LiB (P6₃/mmc); DFT (PBEsol) (remark: not checked against measurements; the lattice has imaginary phonons at 295 K in one or more functionals); product ρλ of resistivity and mean free path (constant mean free path, along a): 54.5 ×10⁻¹⁶ Ω m²; product ρλ of resistivity and mean free path (constant mean free path, along c): 7.43 ×10⁻¹⁶ Ω m²; product ρλ of resistivity and mean free path (constant mean free path, averaged over directions): 17.5 ×10⁻¹⁶ Ω m²
LuOs₂Si₂ (I4/mmm), r2SCAN structure; r²SCAN with spin–orbit coupling; product ρλ of resistivity and mean free path (constant mean free path, along a): 14.1 ×10⁻¹⁶ Ω m²; product ρλ of resistivity and mean free path (constant mean free path, along c): 10.3 ×10⁻¹⁶ Ω m²; product ρλ of resistivity and mean free path (constant mean free path, from the conductivity's mean over directions): 12.6 ×10⁻¹⁶ Ω m²